formula & space group & method & wavenumber of the lowest-lying optical phonon at the Brillouin zone centre (negative if imaginary) [cm⁻¹] \\
\hline
Sr$_3$Bi$_2$S$_4$Te$_2$ & R$\bar{3}$m, #166 & r2SCAN+D3(BJ) & 21.82 \\